Mn2AlSi (I4/mmm), alternating spin-up and spin-down (001) planes by r²SCAN -> cell volume per atom 12.9 Å³ per atom
HgMg2Zn2SeTe4 (Cm), -1% biaxial strain in the (010) plane by HSE -> theoretical band-gap energy 1.15 eV
Mn2Fe3Co2 (Cm) by N12 -> DOS near EF (about ±0.2 eV) 1.549 states/eV per atom, spin polarization near the Fermi level 8.39 %, maximum local spin moment 2.162 μ_B
HfNbSe2Te2 (P3m1) by SCAN -> DOS near EF (about ±0.2 eV) 0.522 states/eV per atom